Simulation summary

* interstitial H at the coincidence interface of RhAl(110) with O-terminated α-quartz SiO2(0001), one solute atom per 1.25 nm², matched at 10:6 surface cells, rotated by 0°, SiO2 strained by 0.9% and -1.1%: PBEsol (remark: not checked against measurements; an idealized interface, with no sites tried inside the SiO2; the partner has distorted) lowest segregation energy relative to an interstitial site in bulk RhAl (negative = favored) -1.99 eV
* hydrogen atom occupying an interstitial hole at the Σ3 (112)[1-10] symmetric tilt CSL boundary in CsCl-structure RhAl, minimum-energy interstitial configuration, one solute per 0.87 nm²: r2SCAN (remark: not checked against measurements) segregation energy relative to an interstitial site in bulk RhAl (negative = favourable) -1.02 eV